First-principles data

zinc-blende SiGe (space group F-43m) by GFN1-xTB (tight binding) => energy difference ΔE with respect to the P21 phase 14.07 meV per atom
orthorhombic ordered Hf₀.₅Zr₀.₅O₂ (space group Cmmm) by GGA-PBE (remark: doubtful: it includes the strain energy of another functional's geometry) => energy difference ΔE with respect to the P21 phase 33.36 meV per atom
tetragonal silicon(IV) oxide (space group I4₁/amd) by GGA-PBE (remark: doubtful) => energy difference ΔE with respect to the P21 phase 239.3 meV per atom